First-principles data

Crystal, System, Method, Remark, Ti-F distance at the transition state (a bond that the reaction forms) [Å], F-H distance at the transition state (a bond that the reaction breaks) [Å], Lower bound on the transition state's imaginary frequency [cm-1]
anatase TiO2(001) fluorinated with 4.7 terminal F nm⁻², "etch step *TiF + HF(g) → *TiF-F + H (on 1 O) (HF splitting its H-F bond), in-plane supercell area: 1.28 nm2", r²SCAN+rVV10, the saddle covers only a later part of the step, 2.09, 1.06, 335